DFT results

Formula & Symmetry & Functional & Result \\
\hline
HgMn3O7 & R-3 & r²SCAN+U & energy separation between the spin-up and spin-down valence band maxima 0.43 eV; conduction band edge splitting ΔEc between spin channels 0.78 eV \\
K2Na2Eu4Ta2O13 & C2/c & DFT-r2SCAN & tantalum 5d occupation number per atom 2.5; tantalum 5d band centre (filled states only, valence band top at zero) -4.01 eV; oxygen 2p occupation number per atom 4.9; oxygen 2p band centre (filled states only, valence band top at zero) -2.50 eV \\